DFT results

Within r²SCAN, LuPdGa$_2$ (space group Cmcm) is found to have a formation energy of -0.8 eV/atom.
NaAg2HS2 (space group P3m1) was studied in r²SCAN, where its formation energy equals -0.4 eV/atom.
VO$_2$F (space group P1) was studied in r²SCAN, where its formation energy equals -2.6 eV/atom.
Within r²SCAN, Tl3ScCl6 (space group P21/c) is found to have a formation energy of -1.7 eV/atom.
KSnBiAs$_2$ (space group R3m) was studied in r2SCAN+rVV10, where its formation energy equals -0.3 eV/atom.
Tm$_4$RuHg$_2$Tl (space group P4/mmm) was studied in GGA-PBEsol, where its formation energy equals -0.5 eV/atom.
Within r²SCAN, Hg$_3$BO$_3$ (space group R$\bar{3}$) is found to have a formation energy of -1.1 eV/atom.
Hf$_5$Ti$_2$C (space group P$\bar{3}$m1) was studied in r²SCAN, where its formation energy equals -0.2 eV/atom.
Within r2SCAN+D4, LaSBr (space group P4/nmm) is found to have a formation energy of -2.4 eV/atom.
Within r2SCAN+rVV10, NdSbTe (space group P4/nmm) is found to have a formation energy of -1.4 eV/atom.
TcRu$_3$Ge$_4$ (space group P2$_1$) was studied in r²SCAN, where its formation energy equals -0.2 eV/atom.
Within r2SCAN+rVV10, NaTh2N3 (space group Immm) is found to have a formation energy of -1.5 eV/atom.
KNaSb$_2$S$_4$ (space group P2/c) was studied in r2SCAN+rVV10, where its formation energy equals -0.8 eV/atom.
Within r²SCAN, Th3Ni3Sb4 (space group I-43d) is found to have a formation energy of -1.0 eV/atom.
ordered Sc$_{0.5}$Al$_{0.5}$N (space group P3m1) was studied in r2SCAN+rVV10, where its formation energy equals -1.7 eV/atom.
Within r2SCAN+rVV10, Pb$_2$SnF$_6$ (space group Aem2) is found to have a formation energy of -2.5 eV/atom.